Simulation summary

Compound & Space group & System & Theory & Remark & Result \\
\hline
amorphous Ga-Zn-O with Ga:Zn = 1:5 & - & Ga atom (with a share of the trapped electrons; neighbours O at 1.89, 1.91 and 1.92 Å; nearest metal Zn at 2.68 Å; 1.46 Å from the defect) at an O vacancy (charge 0; the missing O was bonded to 1 Ga and 2 Zn; nearest metals Ga at 1.5 Å, Zn at 1.5 Å, Zn at 1.8 Å, Ga at 3.1 Å and Zn at 3.2 Å) & HSE06 ΔSCF on r2SCAN geometries & not checked against measurements; a learned potential made the glass & core-level Ga 2p binding-energy shift (relative to its element's mean in the defect-free film) -0.16 eV \\
otherwise H-covered Si(001)-2×1 & - & reaction PCl3(g) → PCl2* + Cl* (dissociative adsorption) at neighbouring atoms of two dimers in one row (bare Si and bare Si), 2.36 nm² cell & transition-state theory on HSE06-D3(BJ)//r2SCAN+rVV10 & r2SCAN+rVV10 missed its lab check on barriers & log10 of the rate constant of crossing the barrier in s⁻¹ (from the adsorbed state, 400 °C) 11.7; log10 of the rate constant of crossing the barrier in s⁻¹ (from the adsorbed state, 600 °C) 11.9; log10 of the rate constant of crossing the barrier in s⁻¹ (from the adsorbed state, 800 °C) 12.0; log10 of the rate constant of crossing the barrier in s⁻¹ (from the adsorbed state, 1000 °C) 12.1 \\
alpha-quartz SiO$_2$ & P3$_2$21 & B-Hf pair ($\mathrm{B_{Si}}$–$\mathrm{Hf_{Si}}$), charge 0, spin 1/2, about C1 symmetry, nucleus: O with 1 B at 1.48 Å and 1 Hf at 2.03 Å, with the most spin & r2SCAN on HSE06 geometries & in a test radical the isotropic part was over 25% off the all-electron value & isotropic ¹⁷O hyperfine coupling a -83.3 MHz; axial ¹⁷O hyperfine coupling b (A∥ = a + 2b) -86.4 MHz \\
Mg_Al in an amorphous-Al$_2$O$_3$ stack between Mo(110) electrodes carrying 6.2×10¹⁴ additional O per cm² & - & in the a-Al$_2$O$_3$ dielectric, 9.4 Å from the terminating plane of the electrode at interface 2, first shell of 4 O, density per area 8.9×10¹³ cm⁻² & HSE06 & one site in one model & charge state at the electrode's Fermi level -1 e; number of Bader electrons that the electrode gains from the defect -0.45; length of the Mg atom's shortest bond, to O 1.850 Å; Bader charge of the Mg atom 1.74 e \\